crystal  symmetry  method  result
Ni9Si2Sb  P4/mmm, No. 123  DFT (r2SCAN)  DOS at EF with SOC 0.33 per eV per atom
Li3MnNp3Se8  R-3m, No. 166  DFT (r2SCAN)  unscreened plasma frequency 1.42 eV; square root of the mean-square Fermi velocity 2.11 ×10⁵ m/s; ρ0λ product 58.0 ×10⁻¹⁶ Ω m²; minimum plasma frequency 0.70 eV; largest intraband plasma frequency 1.66 eV; product of bulk resistivity and mean free path (ρ0λ) along the optimal axis 43.8 ×10⁻¹⁶ Ω m²
MnAl  P4/nmm, No. 129  DFT (r2SCAN)  Mn 3d partial density of states at the Fermi level per eV per Mn atom 0.51; Al 3p partial density of states at the Fermi level per eV per Al atom 0.18
TiV5C6  C2/m  DFT (r2SCAN)  formation energy from the elements -0.61 eV per atom
CaNi2(AsO4)2  R-3, No. 148  r²SCAN+U  elastic constant C11 192 GPa; elastic constant C12 92.5 GPa; elastic constant C13 50.1 GPa; elastic constant C33 84.8 GPa; elastic constant C44 39.5 GPa; elastic constant C14 -2.9 GPa
Rh2PtZn  I-4m2, No. 119  DFT (r2SCAN)  formation energy from the elements -0.27 eV per atom
Ag7SiF12  R-3, No. 148  DFT (r2SCAN)  formation energy from the elements -1.71 eV per atom
CaPtAu2  P4/mmm, No. 123  DFT (r2SCAN)  NN Ca–Au separation 2.95 Å; NN Pt–Au separation 2.95 Å
Ni2Pd  Fd-3m  hybrid DFT (HSE06)  calculated bandgap 0.00 eV
Hf3Zr4TiN8  R-3m, No. 166  DFT (r2SCAN)  luminous transmittance T_lum for a 10 nm thin film 61 %; hyperbolic bandwidth 0.00 eV; interband ε2 averaged over 800–2500 nm 13
VW  Imma, No. 74  DFT (r2SCAN)  V 3d partial density of states at the Fermi level per eV per V atom 0.99; W 5d partial density of states at the Fermi level per eV per W atom 0.43
C10H10Br2Cl4CuN2  C2/c, No. 15  r²SCAN+rVV10  Vzz(N) 2.69 ×10²¹ V/m²; ηQ(N) 0.14; magnitude of e²qQ/h at the N site 1.33 MHz; highest pure quadrupole resonance frequency of nitrogen 1.05 MHz; Vzz(Cu) -15.2 ×10²¹ V/m²; ηQ(Cu) 0.00